At the PBEsol level, interstitial N next to a vacancy of Al in Al3V in I4/mmm (vacancy on the 4d Al site, D022 structure) (remark: not checked against measurements) shows a ΔE_f relative to the most stable N site (Al-rich limit set by E_f = 0 for a native defect) of 1.86 eV, a ΔE_f relative to the most stable N site (V-rich limit set by E_f = 0 for a native defect) of 0.54 eV and an E_f − E_f,min for N sites at mid-range chemical potentials of 0.92 eV.
According to r2SCAN, the rearranged defect that replaces one Au with N in AuAl in P21/m (cell with β = 92°) (remark: not checked against measurements; a lower pair with a displaced host atom isn't counted) has a ΔE_f relative to the most stable N site (Au-rich limit set by E_f = 0 for a native defect) of 0.00 eV, a ΔE_f relative to the most stable N site (Al-rich limit set by E_f = 0 for a native defect) of 0.00 eV and an E_f − E_f,min for N sites at mid-range chemical potentials of 0.00 eV.
At the PBEsol level, interstitial N next to a vacancy of Ta in Al3Ta in I4/mmm (D022 structure) (remark: not checked against measurements) shows a ΔE_f relative to the most stable N site (Al-rich limit set by E_f = 0 for a native defect) of 0.00 eV, a ΔE_f relative to the most stable N site (Ta-rich limit set by E_f = 0 for a native defect) of 1.03 eV and an E_f − E_f,min for N sites at mid-range chemical potentials of 0.00 eV.
At the PBEsol level, a complex of a N interstitial defect and a Mo vacancy defect in Al8Mo3 in #12 (Mo vacancy at the 4i site, β = 101°) (remark: not checked against measurements) shows a ΔE_f relative to the most stable N site (Al-rich limit set by E_f = 0 for a native defect) of 0.00 eV, a ΔE_f relative to the most stable N site (Mo-rich limit set by E_f = 0 for a native defect) of 2.39 eV and an E_f − E_f,min for N sites at mid-range chemical potentials of 1.17 eV.
At the r2SCAN level, interstitial N next to a vacancy of Hf in HfSi2 in Cmcm (remark: not checked against measurements) shows a ΔE_f relative to the most stable N site (Hf-rich limit set by E_f = 0 for a native defect) of 1.34 eV, a ΔE_f relative to the most stable N site (Si-rich limit set by E_f = 0 for a native defect) of 0.00 eV and an E_f − E_f,min for N sites at mid-range chemical potentials of 0.00 eV.
According to RPBE, a complex of a N interstitial defect and a Hf vacancy defect in Hf2Si in #140 (remark: not checked against measurements) has a ΔE_f relative to the most stable N site (Hf-rich limit set by E_f = 0 for a native defect) of 4.66 eV, a ΔE_f relative to the most stable N site (Si-rich limit set by E_f = 0 for a native defect) of 2.34 eV and an E_f − E_f,min for N sites at mid-range chemical potentials of 3.35 eV.